Formula, Case, Functional, Remark, Result
otherwise saturated H/Si(110) surface, "reaction SiF4(g) → SiF3* + F* (dissociative adsorption) at two bonded surface atoms (bare Si and bare Si), 1.25 nm² cell", RPBE//r2SCAN+rVV10, r2SCAN+rVV10 missed its lab check on barriers, transition-state energy above the adsorbed reactants 0.63 eV; transition-state energy relative to the separated reactants 0.78 eV; barrier ΔE‡ to the back reaction 2.03 eV; overall ΔE‡ (greatest rise from any state to any that follows it) 0.78 eV
alpha-cristobalite SiO₂ (101) surface bearing 4.9 F per square nanometre, "ligand transfer F* + SOCl2 → Cl* + SOFCl, which hands Cl to a top Si atom (originally bonded to 3 O and 1 F), 1.63 nm² cell", ωB97M-V//r2SCAN+rVV10, r2SCAN+rVV10 missed its lab check on barriers, "ΔE‡ relative to the adsorbed state 2.39 eV; transition-state energy relative to the separated reactants 2.03 eV; reverse barrier from the adsorbed products 1.88 eV; Ea,overall (largest rise from any state to a later one, incl. desorption) 2.39 eV"